DFT results

We ran HSE on Y3Ru2Ni (No. 123) (+2% biaxial strain in the (110) plane) and found that its lowest q = 0 optical phonon frequency ν_opt (minus sign if imaginary) is 59.63 cm⁻¹.
When TlSbF4 (C2) (-2% biaxial strain in the (001) plane) is calculated with HSE, the lowest q = 0 optical phonon frequency ν_opt (minus sign if imaginary) is 39.49 cm⁻¹.